Formula & Method & Remark & Result \\
\hline
gas-phase reaction NbO(NEtMe)3 → NbO(NEtMe)2 + NEtMe & PBE0-D3(BJ) & not checked against measurements & ΔH_diss(298 K) of the bond 338.7 kJ/mol; entropy of reaction at 298 K and 1 bar 215 J/(mol K) \\
gas-phase reaction RuF2 → RuF + F & CCSD(T)//PBE0-D3(BJ) & not checked against measurements; spin-orbit coupling is treated only roughly & ΔH_diss(298 K) of the bond 527.8 kJ/mol \\
gas-phase reaction SiMe3(NEtMe) → SiMe2(NEtMe) + Me & ωB97M-V//PBE0-D3(BJ) & - & ΔH_diss(298 K) of the bond 387.2 kJ/mol; ΔG_rxn at 298 K and 1 bar 338 kJ/mol; ΔG_rxn at 500 K and 1 bar 304 kJ/mol; ΔG_rxn at 700 K and 1 bar 270 kJ/mol \\
the gas-phase reaction SiMeCl3 → SiMeCl2 + Cl & ωB97M-V//PBE0-D3(BJ) & - & ΔH_diss(298 K) of the bond 475.6 kJ/mol; ΔG_rxn at 298 K and 1 bar 431 kJ/mol; ΔG_rxn at 500 K and 1 bar 400 kJ/mol; ΔG_rxn at 700 K and 1 bar 370 kJ/mol \\